DFT results

- OH-covered wurtzite ZnO(10-10) with 3.0 terminal OH nm⁻², 3.0 bridging OH nm⁻² and 3.0 H2O nm⁻², band of the Zn-O stretch of OH2 bonded to Zn (mixed with the antisymmetric Zn-O stretch of OH bonded to three Zn; 4 modes per cell), supercell cross-section 1.3 nm²: PBEsol (remark: not checked against measurements) absolute IR intensity A per cell (E-field perpendicular to the surface) 19 km/mol
- 4H-SiC, Si monovacancy paired with a Cl atom occupying a C lattice site, hexagonal C site plus cubic (k) Si site, M(q = +1) = 2 μ_B, M(q = 0) = 1 μ_B: r2SCAN + one-dimensional multiphonon theory with HSE06 coupling (remark: the spin is unsure; other routes probably dominate; such values missed their lab check badly, and real capture can be far faster) σ_p(T = 300 K) for direct multiphonon capture of a hole at a defect of charge 0 1.9e-19 cm²